1. rhombohedral Na$_3$PtIn$_3$O$_8$ (space group R$\bar{3}$m): r2SCAN meta-GGA density 6.30 g/cm³, energy above competing phases 1 meV/atom, cohesive energy 4.25 eV/atom
2. Sr3Au4Al4 (space group I-43m): DFT (PBEsol) density 7.59 g/cm³, energy above competing phases 7 meV/atom, states at Fermi level 0.81 per eV per atom
3. orthorhombic ScMg$_2$ (space group Cmcm): r2SCAN meta-GGA density 2.23 g/cm³, energy above competing phases 15 meV/atom, cohesive energy 2.50 eV/atom, states at Fermi level 0.82 per eV per atom
4. hexagonal Ti$_3$Cr$_2$Ge$_3$ (space group P6$_3$/mcm): r2SCAN meta-GGA density 6.40 g/cm³, energy above competing phases 30 meV/atom, cohesive energy 4.56 eV/atom, states at Fermi level 0.87 per eV per atom
5. orthorhombic La$_3$InTe$_6$ (space group Pnnm): r2SCAN meta-GGA density 6.39 g/cm³, energy above competing phases 15 meV/atom, cohesive energy 4.30 eV/atom
6. ZrTiAs (space group I4/mmm): r2SCAN meta-GGA density 6.69 g/cm³, energy above competing phases -86 meV/atom, cohesive energy 5.50 eV/atom, states at Fermi level 0.46 per eV per atom
7. LaCu3Ni4O12 (space group Im-3): r2SCAN meta-GGA density 6.68 g/cm³, energy above competing phases -17 meV/atom, cohesive energy 4.71 eV/atom, states at Fermi level 0.17 per eV per atom
8. tetragonal Pm$_3$Ag$_2$ (space group P4/mmm): r2SCAN meta-GGA density 7.87 g/cm³, energy above competing phases 10 meV/atom, states at Fermi level 0.88 per eV per atom
9. tetragonal CuMg$_2$InS$_4$ (space group I$\bar{4}$2m): r2SCAN meta-GGA density 3.36 g/cm³, energy above competing phases 28 meV/atom, cohesive energy 3.82 eV/atom
10. K4IrO5 (space group I4): r2SCAN meta-GGA density 4.09 g/cm³, energy above competing phases 22 meV/atom, cohesive energy 3.82 eV/atom
11. monoclinic SrAg$_3$Sb$_2$ (space group C2/m), no spin: r2SCAN meta-GGA density 7.34 g/cm³, cohesive energy 2.96 eV/atom, states at Fermi level 0.311 per eV per atom
12. tetragonal Ni$_8$Si (space group I4/mmm): r2SCAN meta-GGA density 8.80 g/cm³, energy above competing phases 27 meV/atom, cohesive energy 4.80 eV/atom, states at Fermi level 0.81 per eV per atom
13. HfTa2N4 (space group Cmcm): r2SCAN meta-GGA density 12.77 g/cm³, energy above competing phases 56 meV/atom, cohesive energy 7.35 eV/atom, states at Fermi level 0.36 per eV per atom
14. triclinic BiTiNbO$_6$ (space group P1): r2SCAN meta-GGA density 6.12 g/cm³, energy above competing phases 10 meV/atom, cohesive energy 6.02 eV/atom
15. cubic ZnSc$_2$Se$_4$ (space group Fd$\bar{3}$m): r2SCAN meta-GGA density 4.70 g/cm³, energy above competing phases 14 meV/atom, cohesive energy 4.44 eV/atom
16. orthorhombic SrCoAl$_4$ (space group Pmma): r2SCAN meta-GGA density 3.74 g/cm³, energy above competing phases 26 meV/atom, cohesive energy 3.84 eV/atom, states at Fermi level 0.36 per eV per atom